DFT results

We ran DD-PBE0 on HSE06 geometries on F substituting for O next to Ti substituting for Hf in HZO (No. 7) (polar orthorhombic phase, Hf and Zr in alternate (001) planes, charge +2, spin 1/2, on the O site with 1 Hf and 2 Zr at a mean 2.11 Å, about C1 symmetry, nucleus: Ti with 6 O at 1.88 to 2.11 Å and 1 F at 2.44 Å, part of the defect, 2.1 Å from the atom with the most spin) (remark: transition-metal guests' couplings missed their lab check; the orbital term is left out, and may be large) and found that its dipolar hyperfine constant T for ⁴⁷Ti (A∥ = a_iso + 2T) is 0.21 MHz.
When Ti on Ge's site in alpha-quartz GeO2 (P3121) (charge +1, spin 1/2, about C1 symmetry, nucleus: Ti with 4 O at 1.76 to 1.99 Å, part of the defect, 1.99 Å from the atom with the most spin) is calculated with HSE06 (remark: transition-metal guests' couplings missed their lab check; a lower, rearranged state exists; the orbital term is left out, and may be large), the dipolar hyperfine constant T for ⁴⁷Ti (A∥ = a_iso + 2T) is -0.21 MHz.